compound & space group & case & theory & ΔEf [eV atom⁻¹] \\
\hline
tetragonal Ag2 Hf1 Zr3 & P4mm & - & vdW-DF3-opt1 & -0.13 \\
orthorhombic Lu3 N4 Ta1 & Cmmm & - & optB88-vdW & -1.85 \\
rhombohedral Al1 Te1 & R3̄m & initial space group R3̄m & RPA@r²SCAN & -0.56 \\
beta-Ti₃Au & - & - & N12 & -0.31 \\
cubic Al1 Pd3 & Pm3̄m & - & PET-OMat-S (machine-learned potential) & -0.62 \\
Zn5S2Se3 & R3m & - & BLYP+D3 & -0.93 \\
monoclinic Mg1 Te4 V2 & C2/m & - & DFT-PBEsol & -0.44 \\
monoclinic As1 Mo1 P1 & C2/m & - & DFT (LDA) & -0.46 \\
BaSrPtGa & R3m & - & DFT-r2SCAN & -0.72 \\
tetragonal C1 La1 Si2 V2 & P4/mmm & - & PET-OMAD-S (machine-learned potential) & -0.63 \\
orthorhombic Au1 Mo1 Pt1 Ta1 & Pmmm & - & rev-vdW-DF2 & -0.25 \\
TaMo2S5Se & P3m1 & - & vdW-DF2 & -0.93 \\